{"formula": "Cs4TlCl5", "sg": "I4, tetragonal", "case": "(110) surface, 7.6 Å thick film", "xc": "N12", "remark": "doubtful: it includes the strain energy of another functional's geometry", "surface energy γ [J/m2]": 0.11}
{"formula": "lithium hexahydridoplatinate(IV) (Li2PtH6)", "sg": "Fm-3m, cubic", "case": "(111) surface, 11.4 Å thick film", "xc": "HSE06 hybrid DFT", "surface energy γ [J/m2]": 0.14}
{"formula": "LaHfAu2Ga2", "sg": "P-6m2, hexagonal", "case": "(11-20) surface, 4.4 Å thick film", "xc": "HSE12s", "remark": "doubtful: it includes the strain energy of another functional's geometry", "surface energy γ [J/m2]": 1.38}
{"formula": "Pb2Sn2SeTe3", "sg": "C2/m, monoclinic", "case": "(100) surface, 21.8 Å thick film", "xc": "r2SCAN+rVV10+SOC", "remark": "doubtful: it includes the strain energy of another functional's geometry", "surface energy γ [J/m2]": 0.50}
{"formula": "Sr4Ca3", "sg": "I4/mmm, tetragonal", "case": "(110) surface, 9.7 Å thick film", "xc": "DFT (PBEsol)", "surface energy γ [J/m2]": 0.44}
{"formula": "HfTiNbN3", "sg": "P3m1, trigonal", "case": "(11-20) surface, 4.6 Å thick film", "xc": "SevenNet-0 (machine-learned potential)", "surface energy γ [J/m2]": 2.17}
{"formula": "CsPbCl2Br", "sg": "P4/mbm", "case": "(101) surface, 9.4 Å film", "xc": "DFT (PBEsol)", "surface energy γ [J/m2]": 0.18}
{"formula": "ordered Cd0.5Hg0.5Te", "sg": "I-42d, tetragonal", "case": "(110) surface, 9.2 Å thick film", "xc": "BLYP", "remark": "doubtful: it includes the strain energy of another functional's geometry", "surface energy γ [J/m2]": 0.10}
{"formula": "copper metagermanate (CuGeO3)", "sg": "P2_1/c, monoclinic", "case": "(010) surface, 13.5 Å thick film", "xc": "r2SCAN+D3(BJ)", "surface energy γ [J/m2]": 1.57}
{"formula": "YCuO3", "sg": "Pnma, orthorhombic", "case": "(100) surface, 12.4 Å thick film", "xc": "HSE12", "remark": "doubtful: it includes the strain energy of another functional's geometry", "surface energy γ [J/m2]": 1.05}
{"formula": "L12 uranium trialuminide", "case": "(111) surface, 12.2 Å thick film", "xc": "PBEsol+SOC", "remark": "not the ground state; doubtful", "surface energy γ [J/m2]": 1.67}
{"formula": "Ta2Se3", "sg": "P2_1/m, monoclinic", "case": "(110) surface, 11.9 Å thick film", "xc": "GAM", "remark": "doubtful: it includes the strain energy of another functional's geometry", "surface energy γ [J/m2]": 0.80}
{"formula": "Rb2NaRhF6", "sg": "Fm-3m, cubic", "case": "(110) surface, 12.0 Å thick film", "xc": "r2SCAN+D3(BJ)", "surface energy γ [J/m2]": 0.65}
{"formula": "tetraberyllium boride (Be4B)", "sg": "P4/nmm, tetragonal", "case": "(100) surface, 8.3 Å thick film", "xc": "rev-vdW-DF2", "remark": "doubtful: it includes the strain energy of another functional's geometry", "surface energy γ [J/m2]": 2.29}
{"formula": "Nb3CN2", "sg": "P-62m, hexagonal", "case": "(10-10) surface, 13.3 Å thick film", "xc": "N12", "remark": "doubtful: it includes the strain energy of another functional's geometry", "surface energy γ [J/m2]": 2.79}
{"formula": "Mg3Y3IrZn2", "sg": "P-62m", "case": "(10-10) surface, 6.2 Å film", "xc": "DFT (PBEsol)", "surface energy γ [J/m2]": 1.17}
{"formula": "FeRh2Al3", "sg": "P4/mmm, tetragonal", "case": "(110) surface, 8.3 Å thick film", "xc": "r2SCAN meta-GGA", "remark": "doubtful: it includes the strain energy of another functional's geometry", "surface energy γ [J/m2]": 2.07}
{"formula": "Ru3CuAl2", "sg": "P-3m1", "case": "(11-20) surface, 8.4 Å film", "xc": "WC", "remark": "doubtful: it includes the strain energy of another functional's geometry", "surface energy γ [J/m2]": 2.48}
{"formula": "K2NiF4-type calcium orthosilicate", "sg": "I4/mmm, tetragonal", "case": "(100) surface, 7.1 Å thick film", "xc": "DFT-LDA", "remark": "doubtful: it includes the strain energy of another functional's geometry", "surface energy γ [J/m2]": 1.54}
{"formula": "Cd4SnSe5", "sg": "I4/mmm", "case": "(100) surface, 4.0 Å film", "xc": "HSE06 hybrid DFT", "remark": "doubtful: it includes the strain energy of another functional's geometry", "surface energy γ [J/m2]": 0.23}
{"formula": "LaAuZn2In", "sg": "I-4m2, tetragonal", "case": "(100) surface, 8.7 Å thick film", "xc": "HSE06 hybrid DFT", "remark": "doubtful: it includes the strain energy of another functional's geometry", "surface energy γ [J/m2]": 0.91}
{"formula": "FeBi2HfO6", "sg": "P2_1/c, monoclinic", "case": "(010) surface, 9.0 Å thick film", "xc": "r2SCAN+rVV10", "remark": "doubtful: it includes the strain energy of another functional's geometry", "surface energy γ [J/m2]": 1.01}
{"formula": "Sr4PbS5", "sg": "I4/m, tetragonal", "case": "(110) surface, 13.3 Å thick film", "xc": "PET-OMat-S (machine-learned potential)", "surface energy γ [J/m2]": 0.59}
{"formula": "vanadium(IV) oxide (VO2)", "sg": "Cmcm, orthorhombic", "case": "(110) surface, 4.7 Å thick film", "xc": "PET-OMat-S (machine-learned potential)", "surface energy γ [J/m2]": 0.47}
{"formula": "AgCu4Al3", "sg": "P3m1, trigonal", "case": "(11-20) surface, 4.1 Å thick film", "xc": "DFT (PBEsol)", "surface energy γ [J/m2]": 1.37}
{"formula": "Y5CS5", "sg": "C2/m, monoclinic", "case": "(100) surface, 5.7 Å thick film", "xc": "r2SCAN meta-GGA", "surface energy γ [J/m2]": 1.46}
{"formula": "Ti4AuIn3", "sg": "P4/mmm, tetragonal", "case": "(110) surface, 6.2 Å thick film", "xc": "DFT (PBEsol)", "surface energy γ [J/m2]": 1.50}
{"formula": "Pt4Cu3", "sg": "I4/mmm, tetragonal", "case": "(100) surface, 4.1 Å thick film", "xc": "DFT (PBEsol)", "surface energy γ [J/m2]": 2.21}
{"formula": "Li2InSbSe4", "sg": "I-4m2, tetragonal", "case": "(100) surface, 11.1 Å thick film", "xc": "DFT-LDA", "remark": "doubtful: it includes the strain energy of another functional's geometry", "surface energy γ [J/m2]": 0.36}
{"formula": "Nb2MoCo", "sg": "Fm-3m, cubic", "case": "(110) surface, 4.4 Å thick film", "xc": "DFT (PBEsol)", "surface energy γ [J/m2]": 2.52}
{"formula": "ordered Sc0.75Ga0.25N", "sg": "C2/m, monoclinic", "case": "(010) surface, 6.2 Å thick film", "xc": "DFT (PBEsol)", "surface energy γ [J/m2]": 2.43}
{"formula": "tetragonal scheelite bismuth vanadium tetraoxide", "case": "(101) surface, 4.7 Å thick film", "xc": "PBEsol+U", "remark": "doubtful: it includes the strain energy of another functional's geometry", "surface energy γ [J/m2]": 0.51}